Task: estimate the r2SCAN+rVV10 result for CsYTe2 (space group R-3m).
Answer: electron effective mass in the ab plane 0.42 m0 and me* along c 0.61 m0

Q: What does DFT-r2SCAN give for CaZn2As2 (space group P-3m1)?
A: The valence-band separation Ev1 − Ev2 is 0.00 eV.

Q: What does GW (G₀W₀@r2SCAN) give for ordered Hg0.5Zn0.5Te (space group I-42d)?
A: The computed band-gap energy is 1.11 eV.

Q: What does DFT-r2SCAN give for Y2Pd4Ga3Ge (space group P-4m2) (remark: metallic, and in good metals electrons carry most of the heat)?
A: The Pugh ratio (K/G) is 3.83, the longitudinal wave velocity is 4.45 km s⁻¹, the S-wave velocity VS is 1.96 km s⁻¹, the vm is 2.21 km s⁻¹, the Debye temperature θD is 250 K and the lower limit of lattice thermal conductivity is 0.67 W m⁻¹ K⁻¹.

Q: What does r2SCAN+U give for perovskite rubidium cobalt fluoride?
A: The mean Rb Bader volume is 21.6 Å3, the mean Co Bader volume is 9.1 Å3 and the mean F Bader volume is 13.1 Å3.

Task: estimate the r2SCAN+rVV10 result for Ca10Bi3Sb3 (space group P-62m).
Answer: principal component of the electric field gradient at the bismuth site 13.2 ×10²¹ V/m², asymmetry parameter of the electric field gradient at Bi 0.65, Bi quadrupolar coupling magnitude 134 MHz, highest Bi NQR frequency 21.6 MHz, principal component of the electric field gradient at the antimony site 4.86 ×10²¹ V/m² and asymmetry parameter of the electric field gradient at Sb 0.88

Q: What does DFT-r2SCAN give for Ba4Pd3 (space group I-43d)?
A: The Pd quadrupolar coupling magnitude is 76.1 MHz and the highest Pd NQR frequency is 22.8 MHz.

Q: What does DFT-r2SCAN give for CaAgIn (space group Pnma)?
A: The Ag 4d electron count per atom (filled states) is 9.8, the Ag 4d-band center vs. EF (occupied states) is -5.20 eV, the In 5s electron count per atom (filled states) is 1.5, the In 5s-band center vs. EF (occupied states) is -5.55 eV, the In 5p electron count per atom (filled states) is 2.9 and the In 5p-band center vs. EF (occupied states) is -2.07 eV.

Q: What does DFT-r2SCAN give for CsRbCN2 (space group Cm)?
A: The formation energy from the elements is -0.55 eV atom⁻¹.

Q: What does r2SCAN+rVV10 give for Tl4ThTe4 (space group C2/m)?
A: The formation energy from the elements is -0.72 eV atom⁻¹.

Q: What does r2SCAN+U give for La2NiPdO6 (space group R-3)?
A: The mean La Bader volume is 17.5 Å3, the mean Ni Bader volume is 8.1 Å3, the mean Pd Bader volume is 10.5 Å3 and the mean O Bader volume is 11.4 Å3.

Task: estimate the DFT-r2SCAN result for Sr3PtAg (space group Cmmm).
Answer: formation energy from the elements -0.45 eV atom⁻¹